1. uncovered (0001) face of cobalt, surface Co atom (bonded to 9 Co, and to C of the adsorbate; 0.1 Å above the adsorbate-free surface's top heavy atom; one of 3 alike) beside reacted CF2 (split into CF (on Co) and F (on Co)), adsorption density 1.19 nm⁻²: RPBE ΔSCF on r2SCAN+rVV10 geometries (remark: its lab check passed, but had no case like this; other products may be lower; about the mean of a spin-split line) Co 2p3/2 CLS relative to the substrate component -0.03 eV